DFT results

[PBEsol ΔSCF on r2SCAN+rVV10 geometries] OH-terminated β-Ga2O3(010) with 5.8 terminal and 5.8 bridging hydroxyls per nm², surface Ga atom (bonded to 5 O, and to O of the adsorbate; 1.7 Å below the adsorbate-free surface's top heavy atom) beside the adsorbed product of the step O-ZnEt* + H2O → O-Zn(OH)* + C2H6 (earlier: ZnEt2 binds at O-H and loses Et as C2H6), coverage = 0.73/nm2 (remark: its lab check passed, but had no case like this; the product may have lower forms): Ga 2p3/2 chemical shift referenced to the substrate's own Ga 2p3/2 line = 0.10 eV